RbAu2F7 (C2/c) / r2SCAN / formation energy: -1.6 eV/atom
cubic V4SbTe8 (#216) / r²SCAN+rVV10 / formation energy: -0.4 eV/atom
tetragonal Ba-Rh-Ga compound BaRh2Ga2 (#139) / r2SCAN / formation energy: -0.7 eV/atom
triclinic Sr10Fe5WMo4O30 (#2) / r²SCAN+U / formation energy: -2.6 eV/atom
monoclinic Na4FeU3N8 (sodium iron uranium nitride) (#12) / r2SCAN / formation energy: -1.0 eV/atom
BaRhZn2In (P4/mmm) / r2SCAN / formation energy: -0.4 eV/atom
tetragonal Sr-Mg-Cu-Ga compound Sr2MgCu4Ga3 (#115) / r2SCAN / formation energy: -0.3 eV/atom
monoclinic Ag-In-Ga compound Ag3InGa9 (#12) / r2SCAN / formation energy: 0.1 eV/atom
orthorhombic Rb5As2Br2 (#64) / r²SCAN+rVV10 / formation energy: -1.2 eV/atom
orthorhombic C5H6Br2N2 (#64) / r²SCAN+rVV10 / formation energy: -0.1 eV/atom
triclinic LiTcO4 (lithium pertechnetate) (#2) / r2SCAN / formation energy: -1.8 eV/atom
monoclinic La-Au-Al compound La3Au3Al (#12) / r2SCAN / formation energy: -0.8 eV/atom